Calculated properties

Task: estimate the r2SCAN on r2SCAN+rVV10 geometries result for a surface O atom (bonded to Cl of the adsorbate; 1.3 Å above the adsorbate-free surface's top heavy atom) beside reacted ClF3 (split into ClFO (with O from the slab, with no bond to the surface) and 2 × F (on Si)) on dehydrated a-SiO<sub>2</sub> surface carrying free OH groups (1.4 per nm²) alongside strained, exposed Si atoms (coverage 0.69 per nm²) (remark: one small patch, and a learned potential made the glass; the surface is metastable, as it has a lower form; other products may be lower).
Answer: Bader charge of O (ground state) -0.78 e

Q: What does r2SCAN on r2SCAN+rVV10 geometries give for an O atom (in a molecule with no bond to the surface; bonded to C; accepting 2 H bonds from O) of intact adsorbed acetylacetone (enol) on surface-hydroxylated (0001) α-Al<sub>2</sub>O<sub>3</sub> (areal density of bridging OH = 15.3 nm⁻²) (coverage 0.73 per nm²) (remark: less sure, as electrons probably drifted into a level that the hole pulls down)?
A: The Bader charge of O (with the core hole, counting its charge) is -0.72 e and the adsorbate's gain of Bader electrons with the core hole (which overstates the charge transfer) is 0.14.

Task: estimate the r²SCAN result for a Be<sub>Hf</sub> center in monoclinic HfO<sub>2</sub> (charge -2, atom: O with 1 Be at 1.53 Å and 2 Hf at 2.05 to 2.11 Å, 1.5 Å from the defect).
Answer: Bader charge of O (ground state) -1.44 e and change in the Bader charge of O (from the perfect crystal) -0.15 e

Task: estimate the r²SCAN result for the v<sub>Zn</sub>-Mg<sub>Zn</sub> complex in monoclinic InGaZnO<sub>4</sub> (#10) (Ga and Zn ordered in rows, charge -2).
Answer: Bader charge of O (one atom 3.4 Å from the defect's centre, the higher in value of 2 sorts there) -1.22 e, Bader charge of Zn (mean over 2 atoms 3.6 Å from the defect's centre) 1.33 e and Bader charge of Ga (one atom 4.3 Å from the defect's centre) 1.92 e

Task: estimate the r2SCAN on r2SCAN+rVV10 geometries result for an O atom (in C5MoO5; bonded to C; one of 5 alike) of the adsorbed product of the step Mo(CO)6 → Mo(CO)5* + CO* on clean (111) surface of copper (coverage 1.14 per nm²) (remark: the product may have lower forms).
Answer: Bader charge of O (ground state) -1.15 e, Bader charge of O (with the core hole, counting its charge) -0.74 e, adsorbate's gain of Bader electrons with the core hole (which overstates the charge transfer) 0.81 and range of the initial-state O 1s shifts over the like atoms (highest less lowest) 0.11 eV

Q: What does r²SCAN give for the H<sub>i</sub>-Al<sub>Hf</sub> complex in monoclinic ordered Hf<sub>0.5</sub>Zr<sub>0.5</sub>O<sub>2</sub> (#7) (polar orthorhombic phase, Hf and Zr in alternate (001) planes, charge 0)?
A: The Bader charge of O (one atom 1.1 Å from the defect's centre) is -1.45 e, the Bader charge of O (one atom 2.0 Å from the defect's centre) is -1.41 e, the Bader charge of O (one atom 2.2 Å from the defect's centre) is -1.30 e, the Bader charge of O (mean over 2 atoms 2.4 Å from the defect's centre) is -1.41 e, the Bader charge of O (one atom 2.5 Å from the defect's centre) is -1.41 e and the Bader charge of O (one atom 2.9 Å from the defect's centre) is -1.41 e.

Task: estimate the r²SCAN result for the H<sub>i</sub>-Si<sub>Zr</sub> complex in monoclinic ZrO<sub>2</sub> (charge +1, atom: O with 1 H at 0.99 Å, 3 Zr at 2.19 to 2.32 Å and 1 O at 2.68 Å, 1.0 Å from the defect).
Answer: Bader charge of O (ground state) -1.40 e and change in the Bader charge of O (from the perfect crystal) -0.04 e

Task: estimate the r²SCAN result for the O–vacancy complex in cubic Al (#225) (O next to 3 Al).
Answer: Bader charge of O -1.75 e and Bader volume of O 14.0 Å³

Q: What does r²SCAN give for an O atom (bonded to 1 Ti at 1.93 Å and 2 Hf at 2.04 to 2.08 Å; 2.1 Å into the monoclinic HfO2(010) from the electrode's outer plane) in a stack of monoclinic HfO2(010) between TiN(001) electrodes with 7.5 more O per nm² (remark: one small model of the interface)?
A: The Bader charge of O (ground state) is -1.25 e and the gain of electrons on the atom with a core hole (in the bands within about 1 eV of the Fermi level) is -0.01.

Task: estimate the r2SCAN on r2SCAN+rVV10 geometries result for an O atom (in CO; bonded to C, and to W of the surface) of the adsorbed product of the step CoCp(CO)2 → Co(C5H5)(CO)* + CO* on clean (110) surface of tungsten (coverage 0.88 per nm²) (remark: the product may have lower forms).
Answer: Bader charge of O (ground state) -1.17 e, Bader charge of O (with the core hole, counting its charge) -0.77 e and adsorbate's gain of Bader electrons with the core hole (which overstates the charge transfer) 0.91